First-principles data

Crystal, System, Theory, Remark, "Al 2p3/2 core ionization energy (vacuum-level reference, calibrated using one measured peak) [eV]"
α-Al2O3 with a hydroxylated (1-102) facet carrying terminal OH at 4.1 nm⁻² and bridged OH at 4.1 nm⁻², surface Al atom (bonded to 6 O; 3.1 Å below the surface's top heavy atom; one of 10 alike), HSE06 ΔSCF on r2SCAN+rVV10 geometries, "its calibration, in a metal, may not carry over", 78.93